* rhombohedral Ga2CaAs2Se2S2 [R-3m]: a learned potential, on a structure that the potential relaxed and DFT didn't MLIP-relaxed volume (no DFT relaxation) 23.70 A^3/atom, E_f (MLIP energy and geometry, not DFT-relaxed) -0.934 eV atom⁻¹, machine-learned force field energy above the hull of competing phases (MLFF-optimised geometry, not optimised by DFT) 68 meV/atom